## C vacancy near the interface of SiO2 on 4H-SiC(11-20), 0.8 Å into the 4H-SiC from interface 2, at a site bonded to 1 O + 3 Si
HSE06 results
remark: one site in one model; one charge is only metastable; this method missed its lab check
position of the -1/-2 charge transition level relative to the valence-band maximum of 4H-SiC: 3.69 eV
(-1/-2) level below E_C of 4H-SiC: -0.55 eV
E(-1/-2) − E_V, with E_V of amorphous SiO2: 5.79 eV
separation between the amorphous SiO2 conduction-band edge and the -1/-2 trap level, E_C − E_t: 1.68 eV